{"formula": "monoclinic C10H12N2O5", "sg": "P21, No. 4", "xc": "r2SCAN+rVV10", "energy spacing of the two uppermost valence bands [eV]": 0.02}
{"formula": "orthorhombic C5H4INO", "sg": "Pna21, No. 33", "xc": "r2SCAN+rVV10", "energy spacing of the two uppermost valence bands [eV]": 0.00}
{"formula": "triclinic C7H7ClN2", "sg": "P-1, No. 2", "xc": "r2SCAN+rVV10", "energy spacing of the two uppermost valence bands [eV]": 0.01}
{"formula": "monoclinic Ca6Te5", "sg": "C2/m, No. 12", "xc": "r2SCAN+rVV10", "energy spacing of the two uppermost valence bands [eV]": 2.04}
{"formula": "orthorhombic ZnNaRb2Cl5", "sg": "Cmc21, No. 36", "xc": "r2SCAN+rVV10", "energy spacing of the two uppermost valence bands [eV]": 0.00}
{"formula": "BaWN3", "sg": "P1", "xc": "r2SCAN meta-GGA", "energy spacing of the two uppermost valence bands [eV]": 0.68}
{"formula": "monoclinic Sc2BaSi3O10", "sg": "P21/m, No. 11", "xc": "r2SCAN meta-GGA", "energy spacing of the two uppermost valence bands [eV]": 0.00}
{"formula": "orthorhombic niobium(V) fluoride (NbF5)", "sg": "Pmc21, No. 26", "xc": "r2SCAN+rVV10", "energy spacing of the two uppermost valence bands [eV]": 0.00}
{"formula": "monoclinic ScLi2Br5", "sg": "Cm, No. 8", "xc": "r2SCAN+rVV10", "energy spacing of the two uppermost valence bands [eV]": 0.25}
{"formula": "Ca2VO4Cl", "sg": "Pbcm", "xc": "r2SCAN meta-GGA", "energy spacing of the two uppermost valence bands [eV]": 0.00}
{"formula": "orthorhombic Pb2Sr3Ba", "sg": "Pmc21, No. 26", "xc": "r2SCAN meta-GGA", "energy spacing of the two uppermost valence bands [eV]": 0.01}
{"formula": "hexagonal Sm3WO9B", "sg": "P63, No. 173", "xc": "r2SCAN meta-GGA", "energy spacing of the two uppermost valence bands [eV]": 0.00}
{"formula": "NbAsO4", "sg": "Pna21", "xc": "r2SCAN meta-GGA", "energy spacing of the two uppermost valence bands [eV]": 0.00}
{"formula": "RbKCu4P2", "sg": "I-4m2", "xc": "r2SCAN+rVV10", "energy spacing of the two uppermost valence bands [eV]": 0.00}
{"formula": "rhombohedral PmBN2", "sg": "R-3c, No. 167", "xc": "r2SCAN meta-GGA", "energy spacing of the two uppermost valence bands [eV]": 0.00}
{"formula": "C30H30O4", "sg": "P-1", "xc": "r2SCAN+rVV10", "energy spacing of the two uppermost valence bands [eV]": 0.10}
{"formula": "trigonal Hg2CaRb3F9", "sg": "P-3m1, No. 164", "xc": "r2SCAN meta-GGA", "energy spacing of the two uppermost valence bands [eV]": 0.00}
{"formula": "trigonal IrMgKH6", "sg": "P312, No. 149", "xc": "r2SCAN meta-GGA", "energy spacing of the two uppermost valence bands [eV]": 0.00}
{"formula": "hexagonal CuRbTe", "sg": "P-6m2, No. 187", "xc": "r2SCAN+rVV10", "energy spacing of the two uppermost valence bands [eV]": 0.00}
{"formula": "RbSi", "sg": "I41/acd", "xc": "r2SCAN meta-GGA", "energy spacing of the two uppermost valence bands [eV]": 0.08}
{"formula": "orthorhombic Nd2GeB2O8", "sg": "Pbcn, No. 60", "xc": "r2SCAN meta-GGA", "energy spacing of the two uppermost valence bands [eV]": 0.00}
{"formula": "cubic Co4Ag3YO12", "sg": "Im-3, No. 204", "xc": "r2SCAN+U", "energy spacing of the two uppermost valence bands [eV]": 0.05}
{"formula": "rhombohedral Mo2Ca2Sr3BaO12", "sg": "R3m, No. 160", "xc": "r2SCAN meta-GGA", "energy spacing of the two uppermost valence bands [eV]": 0.01}
{"formula": "rhombohedral CsZn2BO3Cl2", "sg": "R32, No. 155", "xc": "r2SCAN meta-GGA", "energy spacing of the two uppermost valence bands [eV]": 0.37}
{"formula": "triclinic NaKB12H12", "sg": "P1, No. 1", "xc": "r2SCAN meta-GGA", "energy spacing of the two uppermost valence bands [eV]": 0.01}
{"formula": "triclinic C10H9NO3S", "sg": "P-1, No. 2", "xc": "r2SCAN+rVV10", "energy spacing of the two uppermost valence bands [eV]": 0.02}
{"formula": "monoclinic GaTlNa2Br4", "sg": "P2/m, No. 10", "xc": "r2SCAN+rVV10", "energy spacing of the two uppermost valence bands [eV]": 0.43}
{"formula": "orthorhombic CuLi2Br3", "sg": "Imm2, No. 44", "xc": "r2SCAN meta-GGA", "energy spacing of the two uppermost valence bands [eV]": 0.10}
{"formula": "trigonal MoW2Se6", "sg": "P3m1, No. 156", "xc": "r2SCAN+rVV10", "energy spacing of the two uppermost valence bands [eV]": 0.17}
{"formula": "orthorhombic PtKCsSe2", "sg": "Imm2, No. 44", "xc": "r2SCAN+rVV10", "energy spacing of the two uppermost valence bands [eV]": 0.80}
{"formula": "Ba2Ti7O16", "sg": "R-3", "xc": "r2SCAN meta-GGA", "energy spacing of the two uppermost valence bands [eV]": 0.00}
{"formula": "tetragonal Hg2Cs3Cl2F5", "sg": "I4/mmm, No. 139", "xc": "r2SCAN+rVV10", "energy spacing of the two uppermost valence bands [eV]": 0.31}